Simulation summary

Crystal	Symmetry	System	Functional	Result
trigonal C3Si	P3m1	arsenic dopant on a silicon site, on 1 of 9 sublattice sites	DFT-PBEsol	substitution energy E_sub 3.55 eV
Ti2Mo2CN	I-4m2	-	PET-OMAD-S (machine-learned potential)	elastic constant C44 88.03 GPa
trigonal PtSTe	P3m1	two-dimensional crystal, 1-layer	PBE+D3(BJ)	cleavage energy Ecl 0.94 J/m2
orthorhombic NiGe	Pnma	-	SevenNet-0 (machine-learned potential)	formation energy per atom -0.31 eV atom⁻¹